compound & symmetry & case & theory & remark & result \\
\hline
(2×1) Si(100) with Cl on every dimer atom, one each, after 6.8 nm⁻² of the Cl is displaced by F & - & 1.18 nm² supercell & r2SCAN+rVV10 & from a provisional projection & arithmetic mean of the F-Si ICOHP over added F atoms bonded to 1 Si -8.17 eV; mean BO(F–Si) by ICOBI, added F bonded to 1 Si 0.67 \\
β-Si3N4 & P63/m & O interstitial defect, ground-state structure at each charge state q & hybrid DFT (HSE06) & not checked against measurements & ε(0/+1) − E_v 0.05 eV; dε(+1/0)/dP, referenced to the VBM -49 meV/GPa; d[E_C − ε(+1/0)]/dP 63 meV/GPa \\